First-principles data

- nickel monoboride (Cmcm), (111) facet: DFT-r2SCAN adsorption energy of intact H2S (r²SCAN) -0.48 eV
- MnP-type palladium monosilicide, (011) facet: DFT-r2SCAN adsorption energy of intact H2S (r²SCAN) -0.29 eV
- Pd6Si2As (P-62m), (11-21) facet: DFT-r2SCAN adsorption energy of intact H2S (r²SCAN) -0.80 eV
- NbPd3Te (Pmmm), (001) facet: DFT-r2SCAN adsorption energy of intact H2S (r²SCAN) -0.11 eV